amorphous HfO2 with 6.7 OH per nm², reaction O-H* + HfCp(NMe2)3 → O-Hf(C5H5)(NMe2)2* + HNMe2 (HfCp(NMe2)3 = (cyclopentadienyl)tris(dimethylamido)hafnium) at a full inhibitor layer of 1-hexyne (bound by BuCCH + OH* → C6H9* + H2O; 5.0 per nm²), less one molecule per cell,, 1.19 nm² cell, gas at 10 Pa
functional: transition-state theory on rev-vdW-DF2//r2SCAN+rVV10
remark: not checked against measurements; from a constrained structure, not a true saddle; one patch of a glass that a learned potential made; with estimated vibrations
Arrhenius activation energy of the reaction from the adsorbed state (250 °C): 3.68 eV
log10 of the rate constant of the reaction from the adsorbed state in s⁻¹ (250 °C): -27.4
log10 of the reaction probability per collision (250 °C): -41.0

clean TiN(100) surface, bis(cyclopentadienyl)nickel adsorbed, surface cell area 1.16 nm², p = 10 Pa
functional: transition-state theory on rev-vdW-DF2//r2SCAN+rVV10
remark: not checked against measurements; the adsorbed molecule has a nearly broken bond
log10 of the equilibrium fractional coverage by the intact molecule, ignoring reactions (250 °C): 0.0

amorphous SiO2 with 4.1 OH per nm², reaction O-[C5H10F3Si]* + Ru(EtCp)2 → O-Ru(EtCp)* + [C5H10F3Si]EtCp (Ru(EtCp)2 = bis(ethylcyclopentadienyl)ruthenium) at a full inhibitor layer of (dimethylamino)dimethyl(3,3,3-trifluoropropyl)silane (bound by SiMe2(C2H4CF3)(NMe2) + H* → SiC5H10F3* + C2H7N; 2.1 per nm²), 1.45 nm² cell
functional: r2SCAN+rVV10
remark: not checked against measurements; one patch of a glass that a learned potential made; the slab has a lower form
reaction energy (from the separated reactants to the adsorbed products): 2.45 eV
reaction energy (from the separated reactants to the separated products): 3.79 eV